An In atom (neighbours O at 2.05, 2.15, 2.16, 2.26, 2.26 and 2.29 Å; nearest metal Ga at 3.04 Å; 4.52 Å from the defect) at an O vacancy (charge +1; the missing O was bonded to 1 In, 1 Ga and 1 Zn; nearest metals Ga at 1.8 Å, In at 2.1 Å, Zn at 2.7 Å, Zn at 3.0 Å and Ga at 3.4 Å) in amorphous InGaZnO4 (a-InGaZnO4) was studied in HSE06 on r2SCAN geometries (remark: not checked against measurements; a learned potential made the glass; this method's Ga and In couplings were 30 to 70% too small in two measured radicals; the isotropic part lacks core polarization; this form is never the stable one in HSE06), where its isotropic hyperfine parameter a for In-115 equals 55.8 MHz, its A_min(¹¹⁵In) (hyperfine principal value of smallest magnitude) equals 55.2 MHz, its intermediate-magnitude principal value of the ¹¹⁵In hyperfine tensor equals 55.4 MHz and its A_max(¹¹⁵In) (hyperfine principal value of largest magnitude) equals 56.7 MHz.